According to r2SCAN+U, PtMnBa2O6 (space group P-3m1, No. 164) has an in-plane (ab) electron effective mass of 3.9 m0 and an effective electron mass in the c direction of 3.8 m0.
According to r²SCAN, MgBa3Si2 (space group Ibam, No. 72) has an effective electron mass in the c direction of 0.24 m0, an effective electron mass in the a direction of 0.25 m0 and an effective electron mass in the b direction of 1.1 m0.
At the r²SCAN level, SrHf2F10 (space group C2/c) shows an electron effective mass at 8° from the a axis of 1.8 m0 and an effective mass of electrons at an angle of 8° to the normal of the ab plane of 4.0 m0.
At the r²SCAN level, Au2KF7 (space group C2/c, No. 15) shows a me* (⊥ bc) of 2.3 m0 and an effective electron mass in the c direction of 18 m0.
According to r²SCAN, PaLaCa2N4 (space group P2/m, No. 10) has an electron effective mass along a direction 5° from [101] of 0.39 m0, an effective electron mass in the b direction of 0.52 m0 and an electron effective mass along a direction 3° from [10−1] of 1.7 m0.
At the r2SCAN+rVV10 level, Y2CaSe4 (space group Imma, No. 74) shows an effective electron mass in the b direction of 0.30 m0, an effective electron mass in the a direction of 0.32 m0 and an effective electron mass in the c direction of 1.9 m0.
According to r2SCAN+rVV10, LiNaTe (space group Pnma, No. 62) has an effective electron mass in the a direction of 0.24 m0, an effective electron mass in the c direction of 0.25 m0 and an effective electron mass in the b direction of 0.25 m0.
At the r²SCAN level, Cd2OS (space group Cmc21, No. 36) shows an effective electron mass in the c direction of 0.13 m0, an effective electron mass in the a direction of 0.13 m0 and an effective electron mass in the b direction of 0.14 m0.
At the r2SCAN+rVV10 level, AsTeSe (space group C2/m, No. 12) shows a me* (⊥ bc) of 0.24 m0, an effective electron mass in the b direction of 0.45 m0 and an effective electron mass in the c direction of 0.97 m0.
According to r2SCAN+rVV10, C14H8N2 (space group P21/c, No. 14) has an effective electron mass in the c direction of 2.5 m0, an effective electron mass in the b direction of 3.2 m0 and a me* (⊥ bc) of 5.3 m0.
At the r2SCAN+rVV10 level, C15H12BF4N3O (space group P-1, No. 2) shows an electron effective mass along a direction 2° from [1−1−1] of 1.8 m0 and an electron effective mass along a direction 20° from [101] of 12 m0.
According to r2SCAN+rVV10, PtSe2F (space group P-1, No. 2) has an electron effective mass along a direction 16° from [110] of 0.19 m0, an electron effective mass along a direction 18° from [1−10] of 0.85 m0 and an effective mass of electrons at an angle of 13° to the normal of the ab plane of 1.2 m0.
According to r²SCAN, Bi2SmO4Br (space group P4/mmm, No. 123) has an in-plane (ab) electron effective mass of 0.22 m0 and an effective electron mass in the c direction of 0.52 m0.
According to r2SCAN+rVV10, USr3S7 (space group Imm2, No. 44) has an effective electron mass in the a direction of 2.1 m0 and an effective electron mass in the c direction of 8.3 m0.
At the r2SCAN+U level, Fe3La2CaO9 (space group Pnma, No. 62) shows an effective electron mass in the b direction of 0.33 m0 and an effective electron mass in the c direction of 3.5 m0.
According to r2SCAN+rVV10, C2H12N6O8S2Zn (space group I-42d, No. 122) has an in-plane (ab) electron effective mass of 0.65 m0 and an effective electron mass in the c direction of 0.59 m0.